Calculated properties

Crystal  Space group  System  Functional  Highest phonon frequency at q = 0 for the cell used in the calculation [cm⁻¹]  E_strained − E_unstrained [meV/atom]  Direction-averaged in-plane stress σ_ip (positive for tension) [GPa]
Al1 Co1 Ir1 Ta1  R3m  (110) plane strained biaxially by -2%  MACE-MPA-0 (machine-learned potential)  315.4  12.87  -7.663